First-principles data

r2SCAN+rVV10 gives MgBeS2 [P3m1] a theoretical density of 2.43 g/cm3, a decomposition energy ΔE_d (compound minus competing phases) of 176 meV per atom and an E_coh per atom of 4.26 eV per atom.
r2SCAN meta-GGA predicts that a Si3N4(111) slab [Pmn21, no. 31] has a surface energy of 2.26 J/m^2. In experiments on Si3N4 (phase not stated), the mean surface energy is 1.8 J/m² (clean powder).
r2SCAN+U gives Na2Ti3F8 [C2/m] (remark: the magnetic order is undecided) a max. atomic moment of 1.40 μB, a net magnetization of 0.13 T and an energy of the lowest non-ferromagnetic order relative to the ferromagnetic state of -29 meV per magnetic atom.
DFT (PBEsol) predicts that LuCoC [P42/mmc, no. 131] (remark: the magnetic order is undecided) has a magnetic moment per atom of 0.00 Bohr magnetons per atom.
r2SCAN meta-GGA gives CoMo3S8 [P3m1, no. 156] a V/N of 18.4 A^3/atom.
r2SCAN meta-GGA gives PtIr2O6 [P42/mnm, no. 136] a theoretical density of 11.61 g/cm3, a decomposition energy ΔE_d (compound minus competing phases) of 19 meV per atom, an E_coh per atom of 4.93 eV per atom and a total DOS at the Fermi energy of 0.31 per eV per atom.
r2SCAN+U gives ScMoO2 [C2/c, no. 15] (remark: not an altermagnet) a maximum spin polarization of the current over all directions of 0.00 %, a maximum altermagnetic spin splitting of 0.00 eV and a mean altermagnetic band splitting of 0.000 eV.
r2SCAN meta-GGA predicts that NiPtSi2 [P21/m, no. 11] has a magnetic moment per atom of 0.00 Bohr magnetons per atom.
r2SCAN meta-GGA predicts that Zr3Co3GaSi2 [Pnma, no. 62] has a theoretical density of 7.00 g/cm3, a decomposition energy ΔE_d (compound minus competing phases) of 0 meV per atom, an E_coh per atom of 5.54 eV per atom and a total DOS at the Fermi energy of 0.35 per eV per atom.
r2SCAN+rVV10 predicts that Cr2SnTe5 [P21/m, no. 11] has a heat of formation of -0.32 eV per atom.
r2SCAN+rVV10 predicts that RhNbF8 [P21/c, no. 14] has a V/N of 13.7 A^3/atom.
r2SCAN meta-GGA gives Ca5VP4 [P21/m, no. 11] a magnetic moment per atom of 0.00 Bohr magnetons per atom.
r2SCAN meta-GGA predicts that Be8SiC5 [P-4m2, no. 115] has a G of 235 GPa and a Young's modulus (Y) of 513 GPa.
r2SCAN meta-GGA predicts that Ba2TiSiP4 [C2, no. 5] has a heat of formation of -1.01 eV per atom.
r2SCAN meta-GGA gives Cr4CH2 [Pbam, no. 55] (without spin polarization) a theoretical density of 6.69 g/cm3, an E_coh per atom of 3.65 eV per atom and a total DOS at the Fermi energy of 0.551 per eV per atom.
r2SCAN meta-GGA gives BaTi5Al3 [P4/mmm, no. 123] (remark: the magnetic order is undecided) a magnetic moment per atom of 0.00 Bohr magnetons per atom.
DFT (PBEsol) predicts that CoNiCu [P-3m1, no. 164] has a G of 93 GPa and a Young's modulus (Y) of 244 GPa.
r2SCAN meta-GGA predicts that Ba3Mn2Sc2Si2O5 [I4/mmm, no. 139] (remark: the magnetic order is undecided) has a magnetic moment per atom of 0.47 Bohr magnetons per atom.
r2SCAN+rVV10 predicts that MgAl2Se4 [P-42m, no. 111] has a heat of formation of -0.95 eV per atom.
r2SCAN meta-GGA predicts that In2MoO6 [C2/c, no. 15] has a theoretical density of 6.46 g/cm3, a decomposition energy ΔE_d (compound minus competing phases) of 49 meV per atom and an E_coh per atom of 4.98 eV per atom.
r2SCAN+rVV10 gives LaVP2 [F-43m, no. 216] a theoretical density of 5.26 g/cm3, a decomposition energy ΔE_d (compound minus competing phases) of 235 meV per atom, an E_coh per atom of 5.20 eV per atom and a total DOS at the Fermi energy of 0.54 per eV per atom.
HSE06 hybrid DFT predicts that Li3Fe2(P2O7)2 [P1, no. 1] (element: Li) has a mean Li–host binding energy of 4.84 eV, an average voltage for full Li extraction of 4.84 V, a (V_filled − V_empty)/V_empty for Li insertion of -6.3 %, an energy above the convex hull of competing phases for the host emptied of all lithium of 147 meV per atom and a computed E_g (Li fully extracted) of 1.75 eV.
r2SCAN meta-GGA gives CoPd5Se4 [I222] a heat of formation of -0.25 eV per atom.
r2SCAN+rVV10 predicts that Be3SbP4 [P21/m, no. 11] has a heat of formation of -0.28 eV per atom.